Computed values

r²SCAN run on monoclinic Zr2Ti2SiGe [C2/m, #12], superlattice, 2/2 stacking finished: formation energy from the elements = -0.69 eV atom⁻¹
LDA run on TiTe2, sheet finished: workfunction = 5.03 eV